Computed values

Within binary-encounter-Bethe (BEB) theory on G0W0 levels//ωB97X-D3(BJ), gaseous [AlF3]2 (name: aluminium trifluoride dimer) (remark: not checked against measurements) is found to have a total electron-impact ionization cross section at 20 eV of 1.10 Å², a total electron-impact ionization cross section at 30 eV of 4.36 Å², a total electron-impact ionization cross section at 50 eV of 8.01 Å², a total electron-impact ionization cross section at 70 eV of 9.62 Å², a total electron-impact ionization cross section at 100 eV of 10.4 Å² and a total electron-impact ionization cross section at 200 eV of 9.63 Å².